Formula	Symmetry	Case	Functional	Remark	Result
SbNbC2	-	two-dimensional structure	HSEsol	-	calculated band-gap energy 1.19 eV
PbGe2SiO8	Cmm2	-	PBEsol	without LO-TO splitting	highest optical phonon frequency at Γ 805 cm^-1